DFT results

HSE06 predicts that LiBeBi intermetallic (P6_3mc) has a calculated band gap of 1.07 eV.
HSE06 gives KHI2 (I4/mcm) (+3% biaxial strain in (001), no Poisson relaxation) a calculated band gap of 4.57 eV.
HSE06 gives AuRhO2 (gold rhodium oxide) (R-3m) a calculated band gap of 1.71 eV.
optB86b-vdW gives SrZn5 intermetallic (P6/mmm) a calculated band gap of 0.00 eV.
GW (G0W0@r²SCAN) gives 8H-ZnS (biaxially strained by +1.6% in the (11-20) plane) a calculated band gap of 3.44 eV. In experiments on unstrained ZnS (8H, P63mc), the band gap is 3.83 eV.
rMS-RPBEl gives MgPb2Se3 (magnesium lead selenide) (P-3m1) a calculated band gap of 0.55 eV.
HSE12+SOC gives ordered Ta0.75Nb0.25Al (Pm) a calculated band gap of 0.00 eV.
DD-RSH-CAM predicts that chalcopyrite AgAlSe2 (I-42d) (+1% uniaxial strain along [100]) has a calculated band gap of 2.81 eV. When unstrained AgAlSe2 (chalcopyrite, I-42d) is measured, the band gap is 2.55 eV.
rVV10 gives LaBrI2 (Cmcm) (biaxially strained by +3% in the (010) plane) a calculated band gap of 2.21 eV.
HSE06 gives ordered CsSbS0.5TeSe0.5 (P1) a calculated band gap of 2.01 eV.
r²SCAN+SOC gives ordered Ga0.2In0.8As (Imm2) (remark: doubtful: the gap is so narrow that the bands may be crossed or inverted) a calculated band gap of 0.06 eV. Experiment gives Ga0.2In0.8As (alloy, F-43m) a band gap of 0.51 eV (film, 300 K, direct, epitaxial single crystal on (100) GaAs, n = 1e17 to 1e18 cm-3, electroreflectance).
GGA-PBEsol gives CsNaOsO4 (cesium sodium osmium oxide) (I-4) (-1.5% biaxial strain in (100), no Poisson relaxation) a calculated band gap of 1.19 eV.
r²SCAN+D4 gives ordered In0.5Al0.5P0.25Sb0.75 (Pmm2) a calculated band gap of 0.74 eV.
HSE06 predicts that Ba4Li3AgAs4 (barium lithium silver arsenide) (Imm2) has a calculated band gap of 1.32 eV.
TASK gives BAl4N2As3 (I-4m2) a calculated band gap of 0.00 eV.
PBEsol+D3(BJ) gives ordered Ga0.25Al0.75As0.25Sb0.75 (P3m1) (uniaxial strain ∥ [0001]: +2.4%) a calculated band gap of 0.00 eV.